r2SCAN run on Ti2ZrO6 [Immm] finished: computed minimum direct band gap = 1.927 eV
HSE06 run on orthorhombic Mg₂HfTiO₆ [Pmm2] finished: computed Eg = 4.2 eV
LDA run on sphalerite (zinc sulphide) finished: computed minimum direct band gap = 1.980 eV [measured: band gap = 3.68 eV (cubic, 298 K)]
rev-vdW-DF2 run on monoclinic W₃MoS₅Se₃ [Pm], pressure: 8 GPa finished: harmonic mean of the directional hole effective masses = 0.621 m₀